{"compound": "hexagonal Ge2Sb2Te5", "space_group": "P-3m1", "system": "121Sb Mössbauer spectrum", "method": "r2SCAN+rVV10", "isomeric shift of Sb referred to InSb [mm/s]": -5.85, "nuclear quadrupole coupling constant of antimony [mm/s]": -1.25, "EFG tensor eigenvalue Vzz for Sb [×10²¹ V/m²]": 2.86, "antimony electric field gradient (EFG) asymmetry parameter": 0.00}
{"compound": "Ca6SbO8", "space_group": "Fm-3m", "system": "121Sb Mössbauer spectrum", "method": "DFT (r2SCAN)", "isomeric shift of Sb referred to InSb [mm/s]": -1.81, "nuclear quadrupole coupling constant of antimony [mm/s]": 0.00}
{"compound": "La₆Sb₂PSe₃", "space_group": "No. 12", "system": "recoil-free γ-ray resonance absorption by antimony-121", "method": "r2SCAN+rVV10", "isomeric shift of Sb referred to InSb [mm/s]": 1.16, "nuclear quadrupole coupling constant of antimony [mm/s]": -0.62, "EFG tensor eigenvalue Vzz for Sb [×10²¹ V/m²]": 1.41, "antimony electric field gradient (EFG) asymmetry parameter": 0.13}
{"compound": "Lu2GaSbO7", "space_group": "Imma", "system": "121Sb Mössbauer spectrum", "method": "DFT (r2SCAN)", "isomeric shift of Sb referred to InSb [mm/s]": 8.06, "nuclear quadrupole coupling constant of antimony [mm/s]": -6.22, "EFG tensor eigenvalue Vzz for Sb [×10²¹ V/m²]": 14.2, "antimony electric field gradient (EFG) asymmetry parameter": 0.33}
{"compound": "FeGeSbO₆", "space_group": "No. 163", "system": "recoil-free γ-ray resonance absorption by antimony-121", "method": "DFT (r2SCAN)", "isomeric shift of Sb referred to InSb [mm/s]": 8.01, "nuclear quadrupole coupling constant of antimony [mm/s]": -2.52, "EFG tensor eigenvalue Vzz for Sb [×10²¹ V/m²]": 5.74, "antimony electric field gradient (EFG) asymmetry parameter": 0.00}
{"compound": "Rh₄CaSb₁₂", "space_group": "No. 204", "system": "recoil-free γ-ray resonance absorption by antimony-121", "method": "DFT (r2SCAN)", "isomeric shift of Sb referred to InSb [mm/s]": -0.83, "nuclear quadrupole coupling constant of antimony [mm/s]": 6.06, "EFG tensor eigenvalue Vzz for Sb [×10²¹ V/m²]": -13.8, "antimony electric field gradient (EFG) asymmetry parameter": 0.41}
{"compound": "Sc₄SbTe₄", "space_group": "No. 12", "system": "recoil-free γ-ray resonance absorption by antimony-121", "method": "r2SCAN+rVV10", "isomeric shift of Sb referred to InSb [mm/s]": 1.50, "nuclear quadrupole coupling constant of antimony [mm/s]": -0.05, "EFG tensor eigenvalue Vzz for Sb [×10²¹ V/m²]": 0.113, "antimony electric field gradient (EFG) asymmetry parameter": 0.22}
{"compound": "AuPd₆Sr₂Sb", "space_group": "No. 12", "system": "recoil-free γ-ray resonance absorption by antimony-121", "method": "DFT (r2SCAN)", "isomeric shift of Sb referred to InSb [mm/s]": 1.73, "nuclear quadrupole coupling constant of antimony [mm/s]": 6.13, "EFG tensor eigenvalue Vzz for Sb [×10²¹ V/m²]": -14.0, "antimony electric field gradient (EFG) asymmetry parameter": 0.29}
{"compound": "Mo₂SmSbO₉", "space_group": "No. 15", "system": "recoil-free γ-ray resonance absorption by antimony-121", "method": "DFT (r2SCAN)", "isomeric shift of Sb referred to InSb [mm/s]": -3.77, "nuclear quadrupole coupling constant of antimony [mm/s]": 17.54, "EFG tensor eigenvalue Vzz for Sb [×10²¹ V/m²]": -40.0, "antimony electric field gradient (EFG) asymmetry parameter": 0.04}
{"compound": "Ca₃NaSbO₆", "space_group": "No. 167", "system": "recoil-free γ-ray resonance absorption by antimony-121", "method": "DFT (r2SCAN)", "isomeric shift of Sb referred to InSb [mm/s]": 7.96, "nuclear quadrupole coupling constant of antimony [mm/s]": -0.14, "EFG tensor eigenvalue Vzz for Sb [×10²¹ V/m²]": 0.32, "antimony electric field gradient (EFG) asymmetry parameter": 0.00}
{"compound": "La₅Sb₂As₂", "space_group": "No. 64", "system": "recoil-free γ-ray resonance absorption by antimony-121", "method": "r2SCAN+rVV10", "isomeric shift of Sb referred to InSb [mm/s]": 1.15, "nuclear quadrupole coupling constant of antimony [mm/s]": 3.30, "EFG tensor eigenvalue Vzz for Sb [×10²¹ V/m²]": -7.53, "antimony electric field gradient (EFG) asymmetry parameter": 0.85}
{"compound": "Tl₇SbH₁₂", "space_group": "No. 6", "system": "recoil-free γ-ray resonance absorption by antimony-121", "method": "DFT (r2SCAN)", "isomeric shift of Sb referred to InSb [mm/s]": -1.24, "nuclear quadrupole coupling constant of antimony [mm/s]": -2.04, "EFG tensor eigenvalue Vzz for Sb [×10²¹ V/m²]": 4.65, "antimony electric field gradient (EFG) asymmetry parameter": 0.44}